Calculated properties

According to HSE06, La₃FeSn in P4mm (remark: doubtful: it includes the strain energy of another functional's geometry) has a formation energy of -0.2 eV/atom.

According to PBEsol, YNiAl4Sn2 in R-3m has a formation energy of -0.4 eV/atom.

At the PET-MAD-S 1.6 (machine-learned potential) level, Ge₂Si in I4/mmm (starting from the I4/mmm structure) (remark: doubtful: it relaxed to a cell whose proportions differ from the given one's by over 8%) shows a formation energy of 0.6 eV/atom.

According to RPA@r²SCAN, TlGaF6 in R-3 has a formation energy of -2.3 eV/atom.

At the HSE06+D3(BJ) level, C₂H₆I₅SeTa in Cmc2₁ (remark: doubtful: it includes the strain energy of another functional's geometry) shows a formation energy of -0.4 eV/atom.

At the HSE06 level, FrCrSe₂ in R-3m shows a formation energy of -1.0 eV/atom.

At the MS-B86bl level, Ti₃PtO in Pm-3m shows a formation energy of -1.5 eV/atom.

In the lab, CdSiAs2 (I-42d) shows a formation enthalpy of -74.5 kJ/mol. According to r2SCAN, chalcopyrite CdSiAs₂ has a formation energy of -0.2 eV/atom.

According to PET-OMat-S (machine-learned potential), Pb2Cd6Se4Te3S in Fmm2 has a formation energy of -0.5 eV/atom.

At the PBEsol level, In₂GaAlAs₄ in P3m1 shows a formation energy of -0.2 eV/atom.

At the PBEsol level, La₃Se₂S in Immm shows a formation energy of -2.1 eV/atom.

According to PBEsol, CuSiO₃ in R3c has a formation energy of -1.7 eV/atom.

According to MACE-MPA-0 (machine-learned potential), MnCoPt₆Ni₆ in Cm has a formation energy of 0.0 eV/atom.

According to r²SCAN+D3(BJ), NaLi₅Se₆ in R32 (remark: doubtful: it includes the strain energy of another functional's geometry) has a formation energy of -1.0 eV/atom.

At the WC level, PbGa₂ in I4/mmm (remark: doubtful: it includes the strain energy of another functional's geometry) shows a formation energy of 0.1 eV/atom.

At the r2SCAN level, ScTi₂N₃ in P-3m1 (remark: doubtful) shows a formation energy of -2.0 eV/atom.

According to LDA, PbBeZnSe₃ in P3m1 (remark: doubtful: it includes the strain energy of another functional's geometry) has a formation energy of -0.5 eV/atom.

According to PBEsol, Ti₂Mo₂C₃N in R-3m has a formation energy of -0.7 eV/atom.

At the HSE06 level, Cu₂ZnGaTe₄ in Aem2 (remark: doubtful: it includes the strain energy of another functional's geometry) shows a formation energy of -0.4 eV/atom.

At the PBEsol level, Y₃Hg₂Al₇ in R-3m shows a formation energy of -0.4 eV/atom.

According to LDA, Pb₃SSe₂ in P-3m1 (remark: doubtful: it includes the strain energy of another functional's geometry) has a formation energy of -0.5 eV/atom.

According to LDA, In₂GaAlN₄ in Amm2 (remark: doubtful: it includes the strain energy of another functional's geometry) has a formation energy of -0.6 eV/atom.

According to PBEsol, CsZnBiBr₆ in P-31c has a formation energy of -1.2 eV/atom.

At the r²SCAN+D3(BJ) level, MgIn₂S₄ in R-3m shows a formation energy of -1.1 eV/atom.